* Sr2SnN2 (Cmce): r2SCAN R(450 nm) 29 %, R(550 nm) 24 %, R(633 nm) 21 %, R(650 nm) 20 %
* Ba5SrMg6 (Immm): r2SCAN R(450 nm) 52 %, R(550 nm) 56 %, R(633 nm) 50 %, R(650 nm) 49 %
* Pd5PtIn6 (Cmmm): r2SCAN R(450 nm) 43 %, R(550 nm) 44 %, R(633 nm) 49 %, R(650 nm) 54 %
* PdPt3Ge2 (Pmc2_1): r2SCAN R(450 nm) 49 %, R(550 nm) 54 %, R(633 nm) 56 %, R(650 nm) 57 %
* Sc2NiAl8 (P4/mmm): r2SCAN R(450 nm) 59 %, R(550 nm) 57 %, R(633 nm) 55 %, R(650 nm) 55 %
* LaZnSi (I-4m2): r2SCAN R(450 nm) 46 %, R(550 nm) 46 %, R(633 nm) 48 %, R(650 nm) 49 %
* Sn2P (Cmcm): r2SCAN R(450 nm) 76 %, R(550 nm) 75 %, R(633 nm) 75 %, R(650 nm) 75 %
* LaScPt2 (Amm2): r2SCAN R(450 nm) 43 %, R(550 nm) 47 %, R(633 nm) 45 %, R(650 nm) 45 %
* Y2MgCoC (P4/mmm): r2SCAN R(450 nm) 50 %, R(550 nm) 48 %, R(633 nm) 50 %, R(650 nm) 50 %
* ScHfIn (I4mm): r2SCAN R(450 nm) 52 %, R(550 nm) 52 %, R(633 nm) 53 %, R(650 nm) 53 %
* Ca3YZr2N6 (C2/m): r2SCAN R(450 nm) 22 %, R(550 nm) 30 %, R(633 nm) 27 %, R(650 nm) 26 %
* La3Pd4Zn2 (C2/m): r2SCAN R(450 nm) 41 %, R(550 nm) 49 %, R(633 nm) 56 %, R(650 nm) 57 %
* MnFeCoGe (F-43m): r2SCAN R(450 nm) 48 %, R(550 nm) 54 %, R(633 nm) 51 %, R(650 nm) 49 %
* Ti2CrAu (P4/mmm): r2SCAN R(450 nm) 54 %, R(550 nm) 52 %, R(633 nm) 50 %, R(650 nm) 51 %
* InSbS2 (R-3m): r2SCAN+rVV10 R(450 nm) 38 %, R(550 nm) 45 %, R(633 nm) 41 %, R(650 nm) 38 %
* La2Sc2O (P4/mmm): r2SCAN R(450 nm) 54 %, R(550 nm) 54 %, R(633 nm) 59 %, R(650 nm) 59 %
* Mg5Pt2 (Ibam): r2SCAN R(450 nm) 61 %, R(550 nm) 69 %, R(633 nm) 75 %, R(650 nm) 76 %
* CaAg4Si2 (Cmmm): r2SCAN R(450 nm) 49 %, R(550 nm) 52 %, R(633 nm) 56 %, R(650 nm) 56 %
* ScPd4In (C2/m): r2SCAN R(450 nm) 47 %, R(550 nm) 55 %, R(633 nm) 58 %, R(650 nm) 59 %
* La2Pd3GaSi4 (P-4m2): r2SCAN R(450 nm) 48 %, R(550 nm) 51 %, R(633 nm) 47 %, R(650 nm) 48 %
* CeTiGe (P4/nmm): r2SCAN R(450 nm) 47 %, R(550 nm) 46 %, R(633 nm) 49 %, R(650 nm) 48 %
* Y3BC3 (P4/mmm): r2SCAN R(450 nm) 29 %, R(550 nm) 27 %, R(633 nm) 30 %, R(650 nm) 30 %
* HfZr2N (Immm): r2SCAN R(450 nm) 49 %, R(550 nm) 53 %, R(633 nm) 55 %, R(650 nm) 55 %
* Sr3MgAl (Cmcm): r2SCAN R(450 nm) 56 %, R(550 nm) 52 %, R(633 nm) 58 %, R(650 nm) 62 %